compound	space group	system	theory	remark	surface formation energy [J/m2]
HfZrCN	R3m	(11-20) surface plane, 9.7 Å thick film	SevenNet-0 (machine-learned potential)	-	2.5
CsRb	Pm-3m	(1 1 0) surface plane, 20.3 Å thick film	DFT (PBEsol)	doubtful: it includes the strain energy of another functional's geometry	0.1
TiNiGe	Pnma	(0 0 1) surface plane, 10.5 Å thick film	DFT-LDA	-	2.8
iridium oxide (IrO₂)	P4₂/mnm	(0 0 1) surface plane, 6.3 Å thick film	MACE-MPA-0 (machine-learned potential)	-	2.0
CoNiAs₂	P-3m1	(10-10) surface plane, 9.4 Å thick film	DFT (PBE)	-	0.9
HgZn₄S₅	R3m	(11-20) surface plane, 7.7 Å thick film	PBEsol+D3(BJ)	doubtful: it includes the strain energy of another functional's geometry	0.7
anti-NiAs-type niobium nitride	-	(10-10) surface plane, 10.2 Å thick film	DFT (PBEsol)	-	2.6
LiIn	Pm-3m	(110) surface, 14.2 Å film	r2SCAN+D4	doubtful: it includes the strain energy of another functional's geometry	0.5